DFT results

We ran r²SCAN on the 193Ir Mössbauer spectrum of CaZr2Ir3 in P4/mmm and found that its site-averaged isomer shift δIS (rel. to Ir metal) is 1.33 mm/s.